First-principles data

Crystal, Space group, Case, experiment, Functional, Result
hexagonal CdS, -, at 4 GPa, "CdS (wurtzite, P63mc) at ambient pressure: a = 4.16, c = 6.76 Å (300 K), density = 4.8261 g/cm³ (298 K, X-ray density)", PBE, lattice parameter along the a axis 4.106 angstrom; c-axis length 6.688 angstrom; ρ 4.913 g/cm³; mean distance to the closest neighbouring atom 2.511 angstrom; min. Cd–1NN distance 2.511 angstrom; distance from Cd to its farthest first-shell neighbor 2.516 angstrom
Li3V8ZnO16, P-4m2, -, -, PBE+U, "calculated E_CBM − E_VBM over the mesh k-points only (may exceed the true Eg, taken as 0 if below 0.1 eV) 0.00 eV"